Simulation summary

Task: estimate the r2SCAN+U+rVV10 result for Al2TiCl8 (aluminum titanium chloride) (C2/c).
Answer: rms displacement at 298 K (Cl, a) 0.174 Å, rms displacement at 298 K (Cl, b) 0.183 Å and rms displacement at 298 K (Cl, c) 0.156 Å

Q: What does r2SCAN+U give for Na2CrF4 (sodium chromium fluoride) (P21/c)?
A: The rms displacement at 298 K (Na, a) is 0.121 Å, the rms displacement at 298 K (Na, b) is 0.139 Å, the rms displacement at 298 K (Na, c) is 0.110 Å, the rms displacement at 298 K (Cr, a) is 0.093 Å, the rms displacement at 298 K (Cr, b) is 0.097 Å and the rms displacement at 298 K (Cr, c) is 0.102 Å.

Q: What does r2SCAN give for Cu3(OH)2F4 (P21/c)?
A: The rms displacement at 298 K (Cu, a) is 0.089 Å, the rms displacement at 298 K (Cu, b) is 0.097 Å, the rms displacement at 298 K (Cu, c) is 0.080 Å, the rms displacement at 298 K (O, a) is 0.089 Å, the rms displacement at 298 K (O, b) is 0.092 Å and the rms displacement at 298 K (O, c) is 0.086 Å.

Task: estimate the r2SCAN+rVV10 result for Sr2CuO2I2 (I4/mmm).
Answer: rms displacement at 298 K (I, c) 0.118 Å and rms displacement at 298 K (I, perpendicular to c) 0.103 Å

Task: estimate the r2SCAN+U result for Mn3WO6 (manganese tungsten oxide) (R-3).
Answer: rms displacement at 298 K (Mn, c) 0.087 Å, rms displacement at 298 K (Mn, perpendicular to c) 0.085 Å, rms displacement at 298 K (W, c) 0.074 Å, rms displacement at 298 K (W, perpendicular to c) 0.070 Å, rms displacement at 298 K (O, c) 0.093 Å and rms displacement at 298 K (O, perpendicular to c) 0.091 Å

Task: estimate the r2SCAN+rVV10 result for Rb2Si2S5 (C2/c).
Answer: rms displacement at 298 K (S, a) 0.149 Å, rms displacement at 298 K (S, b) 0.148 Å and rms displacement at 298 K (S, c) 0.149 Å

Task: estimate the r2SCAN result for Gd3GaO6 (Cmc21).
Answer: rms displacement at 298 K (O, a) 0.082 Å, rms displacement at 298 K (O, b) 0.079 Å and rms displacement at 298 K (O, c) 0.076 Å

Task: estimate the r2SCAN result for Rb2AgBrF8 (Immm).
Answer: rms displacement at 298 K (Rb, a) 0.158 Å, rms displacement at 298 K (Rb, b) 0.166 Å, rms displacement at 298 K (Rb, c) 0.131 Å, rms displacement at 298 K (Ag, a) 0.124 Å, rms displacement at 298 K (Ag, b) 0.146 Å and rms displacement at 298 K (Ag, c) 0.106 Å